First-principles data

* FeCoNi2 (F-43m): LAK density of states within about 0.2 eV of the Fermi level 1.004 states/eV per atom, mean Fermi velocity 2.858 10⁵ m/s, spin polarisation near the Fermi level -74.74 %, largest spin moment on one atom 3.093 μB
* tetragonal Al1 Na1 Si1 (P4/nmm), +2.25% biaxial strain in (001), no Poisson relaxation: DFT (LDA) density of states within about 0.2 eV of the Fermi level 0.139 states/eV per atom, energy relative to the unstrained cell 7.260 meV/atom, mean in-plane stress, positive in tension 2.540 GPa
* orthorhombic Hf2 N4 W1 Zr1 (Cmmm): DFT (PBEsol) density of states within about 0.2 eV of the Fermi level 0.335 states/eV per atom
* cubic Ta1 W3 (Pm3̄n), +2% biaxial strain in (110), no Poisson relaxation: DFT (LDA) density of states within about 0.2 eV of the Fermi level 0.706 states/eV per atom, energy relative to the unstrained cell 25.53 meV/atom, mean in-plane stress, positive in tension 12.05 GPa
* ThGeSe (I4/mmm): AM05+SOC (remark: doubtful) density of states within about 0.2 eV of the Fermi level 0.188 states/eV per atom
* cubic Co1 Cu1 In1 Ni1 (F4̄3m): DFT (PBE) (remark: doubtful) density of states within about 0.2 eV of the Fermi level 1.111 states/eV per atom
* PtAg (P-6m2), +2.25% uniaxial strain along [0001]: WC density of states within about 0.2 eV of the Fermi level 0.397 states/eV per atom, mean Fermi velocity 8.751 10⁵ m/s, energy relative to the unstrained cell 4.735 meV/atom, uniaxial stress, positive in tension 4.827 GPa
* tetragonal Nb1 O6 Pb2 Sn1 (P4/mmm): DFT (PBE) density of states within about 0.2 eV of the Fermi level 0.357 states/eV per atom
* Ni3Fe (R-3m): LAK density of states within about 0.2 eV of the Fermi level 0.784 states/eV per atom, mean Fermi velocity 4.015 10⁵ m/s, spin polarisation near the Fermi level -68.71 %, largest spin moment on one atom 2.876 μB [lab value: Ni3Fe (phase not stated): ordered moment 2.97 μB (for Fe, ordered alloy, order about 0.9 assumed, neutron diffraction)]
* trigonal C1 N2 Ti3 (P3̄m1): DFT (PBEsol) (remark: doubtful: the k-mesh, or the interpolation on it, may be too coarse) density of states within about 0.2 eV of the Fermi level 0.390 states/eV per atom
* tetragonal Co1 Pd1 Pt1 (I4mm), same cell size and shape as FeCoPd: DFT (PBE) density of states within about 0.2 eV of the Fermi level 1.203 states/eV per atom, mean Fermi velocity 2.974 10⁵ m/s, spin polarisation near the Fermi level -59.00 %, largest spin moment on one atom 1.968 μB
* tetragonal O4 Ti1 W1 (I4̄m2), ε_biax = +1% in the (001) plane: PBEsol+U density of states within about 0.2 eV of the Fermi level 0.351 states/eV per atom, energy relative to the unstrained cell 4.514 meV/atom, mean in-plane stress, positive in tension 6.794 GPa
* rhombohedral Al1 As5 B4 (R3m): DFT (PBE) density of states within about 0.2 eV of the Fermi level 0.060 states/eV per atom
* rhombohedral As2 In4 N1 P1 (R3m), uniaxial strain ∥ [0001]: -4.5%, transverse dimensions constant: DFT (PBE) density of states within about 0.2 eV of the Fermi level 0.081 states/eV per atom, energy relative to the unstrained cell 19.72 meV/atom, uniaxial stress, positive in tension -5.606 GPa
* hcp La (P63/mmc): BLYP density of states within about 0.2 eV of the Fermi level 2.270 states/eV per atom, mean Fermi velocity 2.960 10⁵ m/s
* tetragonal Nb1 O6 Sr2 Zr1 (P4/mmm), at p = 6 GPa: DFT (r2SCAN) density of states within about 0.2 eV of the Fermi level 0.207 states/eV per atom
* rhombohedral Nb4 Te3 (R3̄m), same cell size and shape as Bi₄Te₃: r2SCAN+rVV10 (remark: doubtful) density of states within about 0.2 eV of the Fermi level 0.613 states/eV per atom
* monoclinic In1 Sb1 Te3 (C2/m): DFT (LDA) density of states within about 0.2 eV of the Fermi level 0.332 states/eV per atom
* tetragonal PbVO₃: DFT (PBEsol) density of states within about 0.2 eV of the Fermi level 0.353 states/eV per atom, spin polarisation near the Fermi level 99.96 %, largest spin moment on one atom 0.672 μB
* MoVS2Se2 (P3m1), -1.5% biaxial strain in the (0001) plane: PBE+D3(BJ) (remark: doubtful: the average over energy may be far from the value at the Fermi level itself, and can even change the other way) density of states within about 0.2 eV of the Fermi level 0.291 states/eV per atom, spin polarisation near the Fermi level -26.03 %
* D022 MoAl₃: DFT (LDA) density of states within about 0.2 eV of the Fermi level 0.770 states/eV per atom, mean Fermi velocity 3.075 10⁵ m/s
* HfWMo2N4 (C2/m), +2% biaxial strain in the (001) plane: AM05 density of states within about 0.2 eV of the Fermi level 0.370 states/eV per atom
* orthorhombic Ag2 Cu1 Sn1 (Pmn2₁), at p = 15 GPa: SCAN density of states within about 0.2 eV of the Fermi level 0.217 states/eV per atom
* orthorhombic ordered Zr₀.₅Ti₀.₅Si (Pmmm), at p = 12 GPa: LDA (VWN) density of states within about 0.2 eV of the Fermi level 0.490 states/eV per atom, mean Fermi velocity 5.128 10⁵ m/s
* NiAs-type chromium monotelluride, shear strain of +0.75% between the [112̄0] and [0001] directions: DFT (PBE) density of states within about 0.2 eV of the Fermi level 0.558 states/eV per atom, mean Fermi velocity 3.741 10⁵ m/s, spin polarisation near the Fermi level 41.75 %, largest spin moment on one atom 3.361 μB, energy relative to the unstrained cell 0.117 meV/atom, shear stress 0.215 GPa [lab value: unstrained CrTe (NiAs type, P63/mmc): ordered moment 2.45 μB (for Cr)]
* rhombohedral Al1 Ga1 N1 Sb1 (R3m): DFT (PBE) density of states within about 0.2 eV of the Fermi level 0.304 states/eV per atom, mean Fermi velocity 5.212 10⁵ m/s
* orthorhombic F1 Nb2 (Fmmm): RPBE density of states within about 0.2 eV of the Fermi level 0.558 states/eV per atom, mean Fermi velocity 5.266 10⁵ m/s
* Pd2Ni2GeSi3 (Pm), -1.5% biaxial strain in the (001) plane: DFT (PBEsol) density of states within about 0.2 eV of the Fermi level 0.350 states/eV per atom
* niccolite (nickel arsenide): DFT (PBE) density of states within about 0.2 eV of the Fermi level 0.556 states/eV per atom, mean Fermi velocity 5.529 10⁵ m/s
* hexagonal Ga1 Hf2 Zr3 (P6̄m2): rSCAN density of states within about 0.2 eV of the Fermi level 0.757 states/eV per atom
* shandite-type Ni3Sn2S2 (R-3m): rev-vdW-DF2 density of states within about 0.2 eV of the Fermi level 0.524 states/eV per atom
* tetragonal Nb2 O6 Pb1 Sr1 (P4/mmm): SCAN density of states within about 0.2 eV of the Fermi level 0.334 states/eV per atom